DFT results

Cr1 Fe2 Pd2 (I4/mmm, #139) (pressure: 4.5 GPa) was studied in PBEsol+SOC (remark: doubtful), where its largest orbital moment magnitude on any atom equals 0.061 μ_B. BaCa2Mg (P4/mmm) was studied in r2SCAN meta-GGA, where its a equals 4.032 Å, its cell parameter along the c axis equals 10.48 Å, its mass density equals 2.356 g/cm^3 and its average nearest-neighbor distance equals 3.600 Å.